We ran r2SCAN+U on BaCuO2 (C2/m, #12) and found that its Cu–O nearest-neighbor distance is 1.73 Å and its Ba–O nearest-neighbor distance is 2.67 Å. When TiRh3Zn2 (P4/mmm, #123) is calculated with r2SCAN, the average Bader charge of Ti is 1.55 e, the average Bader charge of Rh is -0.79 e and the average Bader charge of Zn is 0.41 e. When La3Rh2Cu2Ge4 (Immm, #71) is calculated with r2SCAN, the Cu–Ge nearest-neighbor distance is 2.40 Å, the Rh–Ge nearest-neighbor distance is 2.50 Å, the La–Cu nearest-neighbor distance is 3.21 Å and the La–Ge nearest-neighbor distance is 3.22 Å. We ran r2SCAN on Pd6GeSi2 (P-62m, #189) and found that its volume-normalized absorption cross section of a small nanosphere in water (400–700 nm) is 14 μm²/μm³ and its volume-normalized absorption cross section of a small nanosphere in water (700–1350 nm) is 6.0 μm²/μm³. When NbVCo (Imma) is calculated with r2SCAN, the incompressibility is 203 GPa. When HfTi2Ni3PdAs4 (Pm) is calculated with r2SCAN, the worst-axis resistivity scaling figure of merit ρ_0 × λ is 184 ×10⁻¹⁶ Ω m². When La6GeSe3S2 (C2/m, #12) is calculated with r2SCAN+rVV10, the magnitude of the S quadrupole coupling constant is 0.751 MHz and the frequency of the uppermost S NQR line is 0.384 MHz. When La3MgGaSe7 (P63) is calculated with r2SCAN with spin–orbit coupling, the r2SCAN band gap with spin-orbit coupling is 2.17 eV.